Simulation summary

Compound	Case	Functional	Remark	Result
low-density amorphous InGaZnO4 (5.24 g/cm³)	O atom (neighbours Zn at 1.92 Å (which has 4 O), Zn at 2.00 Å (4 O), In at 2.21 Å (5 O), In at 2.23 Å (6 O)), quenched sample no. 5, free of defects, convolved with a 1 eV broadening function, energies calibrated on the observed peak of ZnO	LAK with a full core hole on r2SCAN geometries	not checked against measurements; a learned potential made the glass	O K-edge absorption intensity at the top of peak 1 of 2 (as a cross section) 1.15 Mb; O K-edge XANES peak height (absolute cross section, 2nd of 2 peaks) 0.70 Mb
HfO2:Lu (Pca2₁, 6.25% cation-site substitution, 1.56% of O sites vacant for charge balance)	in-plane lattice fixed to the polar phase's (111) plane at 0% biaxial strain, most stable orientation of this phase, one Hf30Lu2O63 special quasirandom structure	DFT (LDA)	not checked against measurements	minimum pseudocubic lattice parameter 4.987 Å; second-longest pseudocubic lattice parameter 5.028 Å; longest pseudocubic lattice constant 5.184 Å
incoming F atom adsorbed on Ir(111) with 5.8 O per nm² already on the surface	A = 1.03 nm²	rev-vdW-DF2	-	net Bader charge of the adsorbate -0.55 e; ΔΦ (after minus before adsorption) 0.35 eV; largest harmonic frequency of the adsorbed species 508 cm⁻¹
a 5-atom Re cluster on monolayer MoSe2	lowest form found, unreacted with the surface	rev-vdW-DF2	the same calculation in r2SCAN+rVV10 missed its lab check	formation energy per metal atom (reference: bulk metal) 3.48 eV; average binding energy per atom of the supported cluster, free-atom reference (positive = bound) 4.60 eV